DFT-r2SCAN predicts that In$_{3}$Fe$_{2}$Mn (P4/mmm, #123) (remark: not the ground state; doubtful: it relaxed to a cell whose proportions differ from the given one's by over 8%) has an electronic density of states near the Fermi level (within about 0.2 eV) of 0.467 states/eV per atom, a spin polarization near E$_{F}$ of -32.54 %, a G$_{VRH}$ of 44.49 GPa, an aggregate Young's modulus Y (VRH) of 113.6 GPa, a c$_{11}$ of 182.6 GPa and a c$_{12}$ of 43.87 GPa.
Experimentally, unstrained PdMn (P4/mmm) has an ordered moment of 4.4 μB (for Mn, neutron diffraction). DFT-PBEsol gives B2 PdMn (Pm$\bar{3}$m, #221) (-1.2% biaxial strain in the (001) plane) (remark: not the ground state) an electronic density of states near the Fermi level (within about 0.2 eV) of 0.561 states/eV per atom, a mean carrier speed at the Fermi energy of 4.874 10⁵ m/s, a spin polarization near E$_{F}$ of -54.49 %, a largest on-site spin moment of 3.881 Bohr magnetons, a magnetocrystalline anisotropy energy (positive for an easy axis) of -0.041 meV atom⁻¹ and a magnetocrystalline anisotropy constant K (K > 0 for an easy axis) of -0.458 MJ/m³.
WC predicts that TiGe$_{2}$ (I4/mmm, #139) has an electronic density of states near the Fermi level (within about 0.2 eV) of 0.920 states/eV per atom and a mean carrier speed at the Fermi energy of 4.245 10⁵ m/s.
DFT-r2SCAN gives CdPdSr$_{2}$ (P4/mmm, #123) an electronic density of states near the Fermi level (within about 0.2 eV) of 0.554 states/eV per atom.
DFT-PBEsol predicts that V$_{3}$B$_{4}$ (Immm, #71) (+1.5% shear strain between [001] and [010]) has an electronic density of states near the Fermi level (within about 0.2 eV) of 0.405 states/eV per atom, an E$_{strain}$ of 1.414 meV atom⁻¹ and a tangential stress of 3.616 GPa.
DFT-r2SCAN predicts that In$_{3}$LiRh$_{2}$Y$_{3}$ (P$\bar{6}$2m, #189) has an electronic density of states near the Fermi level (within about 0.2 eV) of 0.544 states/eV per atom.
HSE03 gives CoCr$_{2}$Ge (P4/mmm, #123) an electronic density of states near the Fermi level (within about 0.2 eV) of 0.644 states/eV per atom and a mean carrier speed at the Fermi energy of 3.138 10⁵ m/s.
PBEsol+SOC predicts that Al$_{2}$CoIr$_{2}$FeMn$_{2}$ (P$\bar{4}$m2, #115) has an electronic density of states near the Fermi level (within about 0.2 eV) of 0.723 states/eV per atom, a largest on-site spin moment of 2.812 Bohr magnetons and a maximum absolute local orbital moment of 0.079 Bohr magnetons.